Simulation summary

ωB97M-V/C-PCM//B3LYP-D4 predicts that Sn–O bond cleavage in Sn(OH)F2-OSn(OH)3 (a cluster model of SnO2) by H3PO4 in aqueous solution (explicit solvation by 3 further H2O, 1 mol dm⁻³ etchant, mechanism in which the metal first coordinates the new ligand) (remark: this method missed its lab check; includes the metal's uptake of water; the metal may hold too few waters; forms with a further bridge, which can be much lower, were left out) has a G(reactant complex) − G(separated reactants) at 25 °C of -116.7 kJ/mol, a Gibbs energy of activation Δ‡G for TS1 measured from the isolated reactants (formation of the Sn-O bond, 25 °C) of -111.3 kJ/mol, a ΔG of the intermediate vs. separated reactants (bond intact, new ligand other than H2O on the metal, 25 °C) of -155.8 kJ/mol and a Gibbs free energy of the product complex relative to the separated reactants at 25 °C of -146.4 kJ/mol.
LC-ωPBE-D3(BJ)/SMD//B3LYP-D4 predicts that Ge–O bond cleavage in Ge(OH)3-OGe(OH)3 (a cluster model of GeO2) by F⁻ in aqueous solution (associative pathway, 6 additional explicit waters, etchant concentration 1 mol/L) (remark: this method missed its lab check) has a G(reactant complex) − G(separated reactants) at 25 °C of -3.9 kJ/mol, a Gibbs energy of activation Δ‡G for TS1 measured from the isolated reactants (formation of the Ge-F bond, 25 °C) of 14.4 kJ/mol, a Gibbs free energy change for forming the intermediate adduct from the separated reactants at 25 °C of -13.3 kJ/mol, a relative free energy of TS2 at 25 °C (Ge-O cleavage, separated reactants taken as zero) of 41.3 kJ/mol and a Gibbs free energy of the product complex relative to the separated reactants at 25 °C of 3.4 kJ/mol.